| Formula | Space group | Case | Method | Density of states within about 0.4 eV of the Fermi energy [states/eV per atom] |
|---|---|---|---|---|
| MgIrP | P2_1/c | point defect Fe_Ir, substituted fraction x = 1/8 | mBEEF | 0.270 |